DFT results

With RPBE, we obtain for a 2D sheet of SSe3SnZr (remark: doubtful: it includes the strain energy of another functional's geometry) a mixing energy relative to isostructural ZrSnS4 and ZrSnSe4 sheets of -5.843 meV atom⁻¹.